Computed values

Task: estimate the MACE-MPA-0 (machine-learned potential) result for a neutral zinc vacancy (V(Zn)) (site 1 of 2) in MgCdZn6O8 [P3m1] (vs. pure elements, 32 atoms/cell).
Answer: formation energy E_f 4.45 eV

Q: What does r2SCAN give for the (0 1 0) surface of K2AuCoO4 [Amm2] (6.6 Å thin film)?
A: The magnetic moment is 0.25 μB per atom.